DFT results

* isolated slab with 5 metal-atom layers built from bulk non-polar Pbcn HfO₂ in the (111) orientation, indexed on a 4.9 × 5.7 × 5.2 Å cell, at -3% biaxial strain, bare: r²SCAN+rVV10 (remark: not checked against measurements; it may have no barrier to the lower form; only metastable) average bond length of 2-fold coordinated O at the surface with the lower vacuum level 1.99 Å, avg. O Bader charge (bound to 2 cations, lower-E_vac face) -1.27 e, average bond length of 3-fold coordinated O at the surface with the lower vacuum level 2.13 Å, avg. O Bader charge (bound to 3 cations, lower-E_vac face) -1.33 e, average bond length of 4-fold coordinated O at the surface with the lower vacuum level 2.19 Å, avg. O Bader charge (bound to 4 cations, lower-E_vac face) -1.35 e